{"formula": "Ge4Se3S", "sg": "#2", "case": "Si_Ge center, ordered alloy, Wyckoff 2i, site coordination 1 S + 2 Se, d_avg = 2.53 Å", "xc": "r²SCAN+rVV10", "Bader charge of the Si atom (defect charge 0) [e]": 1.08}